formula; case; method; remark; shortest bond length Hf-O [Å]; longest bond length Hf-O [Å]; bond length Hf-Cl (to the adsorbate) [Å]
hydroxylated (1̄11) surface of monoclinic HfO₂ with 2.3 terminal and 2.3 bridging OH groups per nm²; "surface Hf atom (bonded to 6 O, and to Cl of the adsorbate; 1.8 Å below the adsorbate-free surface's top heavy atom) beside the adsorbed product of the step O-H* + VOCl3 → O-VOCl2* + HCl, surface coverage 0.76 nm⁻²"; r2SCAN+rVV10; the product may have lower forms; 2.03; 2.27; 2.67